{"formula": "Mo(110) with half a monolayer of O adsorbed at three-fold hollows in a (2×1) pattern", "case": "surface Mo atom (bonded to O and 10 Mo, and to Zn of the adsorbate; 1.2 Å below the adsorbate-free surface's top heavy atom; one of 2 alike) beside reacted ZnEt2 (split into C2H5Zn (on Mo) and C2H5 (on Mo)), adsorbed at an areal density of 0.89/nm²", "xc": "r²SCAN+rVV10", "remark": "other products may be lower", "bond length d(Mo-O) [Å]": 2.06, "shortest Mo-Mo bond distance [Å]": 2.61, "longest Mo-Mo bond distance [Å]": 3.20, "substrate–adsorbate bond distance d(Mo–Zn) [Å]": 2.86}